Computed values

Crystal  Symmetry  Case  Functional  Remark  Result
AlGaGe2Mn2  #99  biaxially strained by -0.8% in the (110) plane  LDA  doubtful: it includes the strain energy of another functional's geometry  E(ε) − E(0) -3.724 meV/atom
PtSe8SnZr2  -  isolated sheet, εxx = +1.6%, other strain components zero, x ∥ shortest lattice vector  PET-OMat-S (machine-learned potential)  -  E(ε) − E(0) 1.481 meV/atom; uniaxial stress (tension positive) 0.723 N/m
Li2NbO6Ta  #146  biaxially strained by +1.2% in the (0001) plane  GGA-PBE  -  E(ε) − E(0) 1.759 meV/atom; average in-plane normal stress (+ tensile, − compressive) 2.483 GPa
Cd4SSeTe2  #6  biaxially strained by +3% in the (001) plane  Stillinger-Weber (force field)  -  E(ε) − E(0) 15.06 meV/atom; average in-plane normal stress (+ tensile, − compressive) 2.609 GPa